Computed values

HISS predicts that Ag at the Ga position in beta-Ga<sub>2</sub>O<sub>3</sub> (Ga site with 6 O ligands, mean bond length 2.00 Å, net spin moment 2 μB when the charge is 0 and 1 μB when it is -1) (remark: from an extrapolated curve; such barriers missed their lab check, and real ones can be far lower) has a classical electron-capture energy barrier from the crossing of the configuration-coordinate curves, initial charge 0 of 0.66 eV.
HSE06 gives Rh at an interstitial site in corundum (Al<sub>2</sub>O<sub>3</sub>) (spin state with total moment 0 μB for defect charge -1 and 1 μB for defect charge -2) (remark: the same atoms are lower as another defect; from an extrapolated curve; such barriers missed their lab check, and real ones can be far lower) a classical electron-capture energy barrier from the crossing of the configuration-coordinate curves, initial charge -1 of 0.24 eV and a nonradiative electron capture barrier in the Marcus approximation, charge state -1 before capture of 0.22 eV.
HISS gives Li on Zr's site in monoclinic ZrO2 (P21/c) (net spin 1 μB at charge 0 and 0 μB at charge -1) (remark: such barriers missed their lab check, and real ones can be far lower) a classical electron-capture energy barrier from the crossing of the configuration-coordinate curves, initial charge 0 of 0.98 eV and a nonradiative electron capture barrier in the Marcus approximation, charge state 0 before capture of 0.79 eV.
DD-r2SCAN predicts that the Hf vacancy in baddeleyite-type HfO<sub>2</sub> (net spin moment: 1 μB for charge -1, 0 μB for charge -2, metastable defect configuration for charge -2) (remark: one charge is never the lowest (negative U); one vibration describes it poorly; such barriers missed their lab check, and real ones can be far lower) has a classical electron-capture energy barrier from the crossing of the configuration-coordinate curves, initial charge -1 of 1.07 eV and a nonradiative electron capture barrier in the Marcus approximation, charge state -1 before capture of 0.41 eV.
HSE06 gives Pt at the Ga position in α-GaN (spin state with total moment 2 μB for defect charge +1 and 3 μB for defect charge 0) (remark: such barriers missed their lab check, and real ones can be far lower) a classical electron-capture energy barrier from the crossing of the configuration-coordinate curves, initial charge +1 of 1.02 eV, a nonradiative electron capture barrier in the Marcus approximation, charge state +1 before capture of 1.22 eV and a hole capture barrier from Marcus theory (initial charge state 0) of 0.09 eV.
r2SCAN predicts that Mn at an interstitial site in diamond-cubic Ge (Fd-3m, #227) (spin state with total moment 5 μB for defect charge +2 and 4 μB for defect charge +1) (remark: the carrier changes its orbital on the way; such barriers missed their lab check, and real ones can be far lower) has a classical h⁺ capture barrier (CCD curve crossing, q<sub>initial</sub> = +1) of 0.05 eV.
r2SCAN predicts that a Si-on-N antisite defect neighboring the N vacancy in beta-Si<sub>3</sub>N<sub>4</sub> (N sites: CN = 3 to Si, d<sub>avg</sub> = 1.73 Å, and CN = 3 to Si, d<sub>avg</sub> = 1.74 Å, M = 0 μB (q = 0), 1 μB (q = -1), metastable at q = -1) (remark: one charge is never the lowest (negative U); such barriers missed their lab check, and real ones can be far lower) has a classical electron-capture energy barrier from the crossing of the configuration-coordinate curves, initial charge 0 of 0.58 eV, a nonradiative electron capture barrier in the Marcus approximation, charge state 0 before capture of 0.48 eV and a hole capture barrier from Marcus theory (initial charge state -1) of 1.89 eV.
DD-r2SCAN predicts that Ag at the Si position in 4H-SiC (at a hexagonal (h) Si lattice site, total spin moment 2 μB in the -1 charge state and 1 μB in the -2 charge state) (remark: the spin is unsure; from an extrapolated curve; such barriers missed their lab check, and real ones can be far lower) has a classical electron-capture energy barrier from the crossing of the configuration-coordinate curves, initial charge -1 of 0.93 eV.